Simulation summary

r2SCAN with HSE06's shift gives a-HfO2-SiO2-Y2O3 (molar ratio 64.8:25.3:9.9) (remark: a learned potential made the glass) a calculated Tauc gap of 5.74 eV and a real part of the refractive index at 633 nm of 1.931.
r2SCAN+rVV10 predicts that a-Te52Ag25Sb14Ge9 (remark: a learned potential made the glass) has a ρ of 6.556 g/cc, an elastic modulus of 32.7 GPa, an average number of nearest neighbors per atom of 4.00, a mean bond length ⟨d⟩ of 2.846 Å and a formation energy per atom of 0.00337 eV/atom.
r2SCAN with HSE06's shift gives a-Ge50Se38Te12 (remark: a learned potential made the glass) a real part of the refractive index at 1550 nm of 3.997.
r2SCAN with HSE06's shift predicts that a-Se39Ge27Te24As10 (remark: a learned potential made the glass) has a real part of the refractive index at 1550 nm of 3.104.
r2SCAN with HSE06's shift predicts that amorphous As6Se74S20 (remark: a learned potential made the glass; this method failed a lab check: Tauc gap, between like materials) has a calculated Tauc gap of 1.68 eV.
r2SCAN+rVV10 gives amorphous Y46Al28Zr26 oxide (remark: a learned potential made the glass) a ρ of 4.804 g/cc, an elastic modulus of 132 GPa, an average cation coordination of 5.85, a mean bond length ⟨d⟩ of 2.149 Å and a formation energy per atom of -3.64 eV/atom.
r2SCAN with HSE06's shift gives a-SiO2-Na2O (molar ratio 80.2:19.8) (remark: a learned potential made the glass) a calculated Tauc gap of 5.92 eV and a real part of the refractive index at 633 nm of 1.494.
r2SCAN meta-GGA predicts that a-ZnO-GeO2-SnO2 (molar ratio 41:30:29) (remark: a learned potential made the glass) has an ε(0) of 12.7.
r2SCAN meta-GGA gives a-Ta2O5-WO3-GeO2-TiO2 (molar ratio 31.6:34.2:22.4:11.8) (remark: a learned potential made the glass) an ε(0) of 13.2.
a learned potential predicts that a-S81Sb19 has a ρ of 3.024 g/cc and an atomic number density ρ_0 of 37.09 atoms/nm³.
r2SCAN+rVV10 predicts that a-Al2O3-La2O3-HfO2-ZrO2 (molar ratio 24.1:21.9:40.9:13.1) (remark: a learned potential made the glass) has a ρ of 6.311 g/cc, an elastic modulus of 116 GPa, an average cation coordination of 5.92, a mean bond length ⟨d⟩ of 2.179 Å and a formation energy per atom of -3.59 eV/atom.
r2SCAN+rVV10 gives a-SnO2-GeO2-In2O3 (molar ratio 57.9:32.8:9.3) (remark: a learned potential made the glass) a ρ of 6.027 g/cc, an elastic modulus of 111 GPa, an average cation coordination of 5.50, a mean bond length ⟨d⟩ of 2.020 Å and a formation energy per atom of -1.73 eV/atom.